Computed values

When gaseous Ir(cod) (name: (1,5-cyclooctadiene)iridium) is calculated with G0W0@ωB97X-D3(BJ)//ωB97X-D3(BJ) (remark: not checked against measurements), the electron binding energy of occupied level 1, numbered downward from the highest with degenerate levels taken together is 5.8 eV, the electron binding energy of occupied level 2, numbered downward from the highest with degenerate levels taken together is 7.0 eV, the electron binding energy of occupied level 3, numbered downward from the highest with degenerate levels taken together is 7.3 eV, the electron binding energy of occupied level 4, numbered downward from the highest with degenerate levels taken together is 7.5 eV, the electron binding energy of occupied level 5, numbered downward from the highest with degenerate levels taken together is 7.8 eV and the electron binding energy of occupied level 6, numbered downward from the highest with degenerate levels taken together is 8.1 eV.

We ran G0W0@ωB97X-D3(BJ)//ωB97X-D3(BJ) on gaseous Al(NEt2)2 (name: bis(diethylamido)aluminium) (remark: not checked against measurements) and found that its electron binding energy of occupied level 1, numbered downward from the highest with degenerate levels taken together is 7.2 eV, its electron binding energy of occupied level 2, numbered downward from the highest with degenerate levels taken together is 8.0 eV, its electron binding energy of occupied level 3, numbered downward from the highest with degenerate levels taken together is 8.2 eV, its electron binding energy of occupied level 4, numbered downward from the highest with degenerate levels taken together is 8.5 eV, its electron binding energy of occupied level 5, numbered downward from the highest with degenerate levels taken together is 10.9 eV and its electron binding energy of occupied level 6, numbered downward from the highest with degenerate levels taken together is 11.1 eV.

When gaseous Se(NH2)2 (name: diamidoselenium) is calculated with G0W0@ωB97X-D3(BJ)//ωB97X-D3(BJ), the electron binding energy of occupied level 1, numbered downward from the highest with degenerate levels taken together is 8.9 eV, the electron binding energy of occupied level 2, numbered downward from the highest with degenerate levels taken together is 9.8 eV, the electron binding energy of occupied level 3, numbered downward from the highest with degenerate levels taken together is 11.2 eV, the electron binding energy of occupied level 4, numbered downward from the highest with degenerate levels taken together is 12.6 eV, the electron binding energy of occupied level 5, numbered downward from the highest with degenerate levels taken together is 15.5 eV and the electron binding energy of occupied level 6, numbered downward from the highest with degenerate levels taken together is 16.8 eV.

When gaseous ZnCl2(PH3) (name: dichloro(phosphine)zinc) is calculated with G0W0@ωB97X-D3(BJ)//ωB97X-D3(BJ), the electron binding energy of occupied level 1, numbered downward from the highest with degenerate levels taken together is 10.6 eV.

We ran G0W0@ωB97X-D3(BJ)//ωB97X-D3(BJ) on gaseous Mg(SiH3)Cl (name: chloro(silyl)magnesium) and found that its electron binding energy of occupied level 1, numbered downward from the highest with degenerate levels taken together is 9.8 eV.

We ran G0W0@ωB97X-D3(BJ)//ωB97X-D3(BJ) on gaseous HfMe3 (name: trimethylhafnium) (remark: not checked against measurements) and found that its electron binding energy of occupied level 1, numbered downward from the highest with degenerate levels taken together is 6.5 eV, its electron binding energy of occupied level 2, numbered downward from the highest with degenerate levels taken together is 9.5 eV, its electron binding energy of occupied level 3, numbered downward from the highest with degenerate levels taken together is 10.7 eV, its electron binding energy of occupied level 4, numbered downward from the highest with degenerate levels taken together is 13.5 eV, its electron binding energy of occupied level 5, numbered downward from the highest with degenerate levels taken together is 13.8 eV and its electron binding energy of occupied level 6, numbered downward from the highest with degenerate levels taken together is 21.4 eV.

When gaseous LaH3 (name: lanthanum trihydride) is calculated with G0W0@ωB97X-D3(BJ)//ωB97X-D3(BJ) (remark: not checked against measurements), the electron binding energy of occupied level 1, numbered downward from the highest with degenerate levels taken together is 9.0 eV, the electron binding energy of occupied level 2, numbered downward from the highest with degenerate levels taken together is 9.5 eV and the electron binding energy of occupied level 3, numbered downward from the highest with degenerate levels taken together is 26.2 eV.

We ran G0W0@ωB97X-D3(BJ)//ωB97X-D3(BJ) on gaseous TaCl3(OEt) (name: trichloro(ethoxo)tantalum) (remark: not checked against measurements) and found that its electron binding energy of occupied level 1, numbered downward from the highest with degenerate levels taken together is 7.1 eV, its electron binding energy of occupied level 2, numbered downward from the highest with degenerate levels taken together is 11.4 eV, its electron binding energy of occupied level 3, numbered downward from the highest with degenerate levels taken together is 11.6 eV, its electron binding energy of occupied level 4, numbered downward from the highest with degenerate levels taken together is 12.1 eV, its electron binding energy of occupied level 5, numbered downward from the highest with degenerate levels taken together is 12.2 eV and its electron binding energy of occupied level 6, numbered downward from the highest with degenerate levels taken together is 12.4 eV.

We ran G0W0@ωB97X-D3(BJ)//ωB97X-D3(BJ) on gaseous In(OAc)3 (name: tris(acetato)indium) and found that its electron binding energy of occupied level 1, numbered downward from the highest with degenerate levels taken together is 10.8 eV.

When gaseous SiH3CH2SiH2Me (name: 1,3-disilabutane) is calculated with G0W0@ωB97X-D3(BJ)//ωB97X-D3(BJ), the electron binding energy of occupied level 1, numbered downward from the highest with degenerate levels taken together is 11.1 eV, the electron binding energy of occupied level 2, numbered downward from the highest with degenerate levels taken together is 11.4 eV, the electron binding energy of occupied level 3, numbered downward from the highest with degenerate levels taken together is 11.8 eV, the electron binding energy of occupied level 4, numbered downward from the highest with degenerate levels taken together is 12.3 eV, the electron binding energy of occupied level 5, numbered downward from the highest with degenerate levels taken together is 12.4 eV and the electron binding energy of occupied level 6, numbered downward from the highest with degenerate levels taken together is 13.1 eV.

We ran G0W0@ωB97X-D3(BJ)//ωB97X-D3(BJ) on gaseous Sb(tBu)Cl2 (name: (tert-butyl)dichloroantimony) and found that its electron binding energy of occupied level 1, numbered downward from the highest with degenerate levels taken together is 9.2 eV.

When gaseous Ti(MeCp)Br3 (name: tribromo(methylcyclopentadienyl)titanium) is calculated with G0W0@ωB97X-D3(BJ)//ωB97X-D3(BJ) (remark: not checked against measurements), the electron binding energy of occupied level 1, numbered downward from the highest with degenerate levels taken together is 9.3 eV, the electron binding energy of occupied level 2, numbered downward from the highest with degenerate levels taken together is 9.8 eV, the electron binding energy of occupied level 3, numbered downward from the highest with degenerate levels taken together is 10.6 eV, the electron binding energy of occupied level 4, numbered downward from the highest with degenerate levels taken together is 10.9 eV, the electron binding energy of occupied level 5, numbered downward from the highest with degenerate levels taken together is 11.1 eV and the electron binding energy of occupied level 6, numbered downward from the highest with degenerate levels taken together is 11.4 eV.